{"formula": "Nd-Cu-Sn compound NdCuSn3", "sg": "#107", "xc": "MACE-MPA-0 (machine-learned potential)", "remark": "not the ground state", "volume [Å³/atom]": 25.4}
{"formula": "VPd3", "sg": "Pm-3m", "case": "+1% biaxial strain in the (001) plane, other dimensions held", "xc": "AM05", "net magnetic moment [μB/atom]": 0.31}
{"formula": "alpha-Y2Si2O7", "case": "+0.5% uniaxial strain parallel to [001]", "xc": "HSE06", "computed band gap [eV]": 6.54}
{"formula": "HfPtS4", "sg": "P1", "case": "at 1.5 GPa", "xc": "HSE06+D3(BJ)", "computed band gap [eV]": 1.60}